* Ba$_{2}$Mn$_{2}$Ni$_{2}$SbAs$_{3}$ in C2: GGA-PBEsol bulk modulus B$_{0}$ 62 GPa
* ScInS$_{2}$ in R3m: HSE theoretical VBM–CBM gap 0.9 eV
* Hg4ZnS4Te in Imm2: HSE cell volume per atom 26 Å^3/atom
* Nb$_{3}$Ru$_{2}$Mo$_{4}$ in P$\bar{3}$m1: r²SCAN ab-plane electron-phonon resistivity at 300 K 52.24 μΩ·cm, phonon-induced electrical resistivity in the c direction at 300 K 31.94 μΩ·cm, electron-phonon coupling strength λ 1.037, electron mean free path at 300 K 2.378 nm
* BaAu3Si in I4mm: SevenNet-l3i5 (machine-learned potential) lowest Γ-point phonon frequency excluding acoustic modes (imaginary reported as negative) 22.85 cm^-1
* Mg$_{3}$HgSe$_{2}$Te$_{2}$ in R3m: rSCAN hole effective mass m$_{h}$* harmonically averaged over directions 0.251 m_e
* GaAl$_{3}$N$_{3}$As in Cm: HSE cell volume per atom 13 Å^3/atom
* ZnLaAg$_{2}$ in R$\bar{3}$m: SCAN+rVV10 electronic density of states near the Fermi level (within about 0.2 eV) 0.684 states/eV per atom, average Fermi velocity 5.179 10⁵ m/s
* SnSbSe$_{3}$ in R$\bar{3}$: HSE06+D3(BJ) ΔH$_{f}$ -0.3 eV atom⁻¹
* Bi$_{3}$Sb$_{3}$WO$_{12}$ in R3: GGA-PBEsol longitudinal acoustic velocity (polycrystalline average) 3.320 km s⁻¹, transverse sound velocity v$_{t}$ of the polycrystalline aggregate 1.742 km s⁻¹, θ$_{D}$ from elastic constants 234.8 K
* Mg$_{3}$BeO$_{4}$ in Cm: GGA-PBEsol conduction-band effective mass 0.37 m_e
* Sc2InGaN4 in C2/m: GGA-PBEsol ΔH$_{f}$ -1.0 eV atom⁻¹